Simulation summary

formula	functional	remark	log10 of the forward rate constant in s⁻¹ (200 °C)	log10 of the forward rate constant in s⁻¹ (300 °C)	log10 of the forward rate constant in s⁻¹ (400 °C)	log10 of the backward rate constant in s⁻¹ (300 °C, per site at unit coverages)	log10 of the reaction probability per collision from the gas (300 °C)
N(CH₃)₃ loss from AlH₃(N(CH₃)₃)* to give AlH₃* + N(CH₃)₃* on tungsten (110)	harmonic transition-state theory on rev-vdW-DF2	this method missed its lab check on barriers; the barrier may be too low, as DFT didn't follow the whole path; it probably has a faster way to split	-1.2	1.3	3.1	4.8	0.0